DFT results

compound	system	method	remark	result
amorphous InGaZnO4	Ga atom (bonded to 5 O; to 4 O without the defect; 2.45 Å from the defect) at interstitial H (charge -1; as a hydroxyl; nearest metals Ga at 2.4 Å, Ga at 2.4 Å, Zn at 2.6 Å, Zn at 3.1 Å and Zn at 3.1 Å)	LAK on r²SCAN geometries	such values missed their lab check; a learned potential made the glass; metals trap two of the electrons, and in HSE06 such forms are almost never as stable as charge +1; includes a lasting rearrangement of the glass	⁷¹Ga C_Q 21.2 MHz
amorphous In-Ga mixed oxide with a molar In-to-Ga ratio of 1:1	Ga atom (bonded to 5 O; 3.18 Å from the defect) at an O vacancy (charge +2; the missing O was bonded to 1 In and 2 Ga; nearest metals In at 2.1 Å, Ga at 2.2 Å, Ga at 2.3 Å, Ga at 2.7 Å and Ga at 3.2 Å)	HSE06 on r²SCAN geometries	such values missed their lab check; a learned potential made the glass; includes a lasting rearrangement of the glass	⁷¹Ga C_Q 26.4 MHz
Ga₂O₃ (amorphous)	Ga atom (bonded to 5 O; to 4 O without the defect; 3.70 Å from the defect) at an O vacancy holding one H (charge -1; as H on metal; the missing O was bonded to 3 Ga; nearest metals Ga at 1.3 Å, Ga at 1.8 Å, Ga at 2.5 Å, Ga at 3.0 Å and Ga at 3.1 Å)	r2SCAN	such values missed their lab check; a learned potential made the glass; metals trap two of the electrons, and in HSE06 such forms are almost never as stable as charge +1; the sign means little, as η is near 1	⁷¹Ga C_Q -11.5 MHz; quadrupolar asymmetry 0.97
non-crystalline In–Ga–Zn oxide with [In]:[Ga]:[Zn] = 2:1:1	Ga atom (bonded to 5 O; 3.77 Å from the defect) at an O vacancy holding one H (charge +1; as H on metal; the missing O was bonded to 3 In and 1 Zn; nearest metals In at 1.9 Å, In at 2.2 Å, In at 2.3 Å, Ga at 3.5 Å and Zn at 3.5 Å)	r2SCAN	such values missed their lab check; a learned potential made the glass; includes a lasting rearrangement of the glass	⁷¹Ga C_Q 18.3 MHz; quadrupolar asymmetry 0.13
amorphous Ga-Zn mixed oxide with a molar Ga-to-Zn ratio of 2:1	Ga atom (bonded to 4 O; 3.01 Å from the defect) at interstitial H (charge +1; as a hydroxyl; nearest metals Ga at 2.4 Å, Zn at 2.5 Å, Ga at 2.7 Å, Ga at 2.8 Å and Zn at 2.8 Å)	HSE06 on r²SCAN geometries	such values missed their lab check; a learned potential made the glass	⁷¹Ga C_Q 17.0 MHz
non-crystalline In–Ga–Zn oxide with [In]:[Ga]:[Zn] = 1:2:1	Ga atom (bonded to 5 O at 1.86 to 2.07 Å), quenched structure 4, no defects	LAK on r²SCAN geometries	such values missed their lab check; a learned potential made the glass	⁷¹Ga C_Q 9.3 MHz
non-crystalline In–Ga–Zn oxide with [In]:[Ga]:[Zn] = 1:3:2	Ga atom (bonded to 4 O; 3.59 Å from the defect) at interstitial H (charge +1; as a hydroxyl; nearest metals Zn at 2.2 Å, Zn at 2.4 Å, Ga at 2.4 Å, Zn at 2.5 Å and Zn at 2.5 Å)	r2SCAN	such values missed their lab check; a learned potential made the glass	⁷¹Ga C_Q -13.3 MHz; quadrupolar asymmetry 0.82
non-crystalline In–Ga–Zn oxide with [In]:[Ga]:[Zn] = 3:1:2	Ga atom (bonded to 4 O at 1.82 to 1.88 Å) (the higher in coupling of 2 such), quenched structure 2, no defects	LAK on r²SCAN geometries	such values missed their lab check; a learned potential made the glass	⁷¹Ga C_Q 12.8 MHz